DFT results

V3CrAl2C2 in P3m1, (11-20) surface, 4.3 Å film by GGA-PBEsol -> work function 4.17 eV
Sc3Pt2Ag3 in P-62m, (10-10) surface, 18.8 Å film by r2SCAN+SOC -> work function 3.69 eV
Au4Sn2Bi3 in C2/m, (010) surface, 8.4 Å film by r2SCAN+D3(BJ) -> work function 4.40 eV
Au5In2 in C2/c, (110) surface, 9.6 Å film by r²SCAN (remark: doubtful: the cells may differ in a second way, such as a distortion that only some of them made, so their differences needn't come from the stated change) -> work function 4.64 eV
MnAl3 in P4_2/mnm, (100) surface, 6.2 Å film by HSE -> work function 3.98 eV
Ti3Ge2 in P4/mbm, (100) surface, 6.7 Å film by r²SCAN -> work function 3.94 eV
CoPtCu4 in P-3m1, (10-10) surface, 6.7 Å film by r²SCAN -> work function 4.75 eV
TiNi5, (010) film, about 10 Å thick, with Cu for the outermost Ni by GGA-PBEsol -> work function 4.63 eV
ZrMo3C2N2 in C2/m, (010) surface, 4.4 Å film by HSE -> work function 4.29 eV
Sc5Pd4Al, (101)-oriented slab, about 10 Å thick ({510} on the underlying cubic axes), with Au for the outermost Pd by LDA -> work function 3.48 eV
MoCoNi2Si5 in Imm2, (010) surface, 3.8 Å film by GGA-PBEsol -> work function 4.76 eV
trinickel phosphide in Cmcm, (001) surface, 6.6 Å film by LDA -> work function 4.34 eV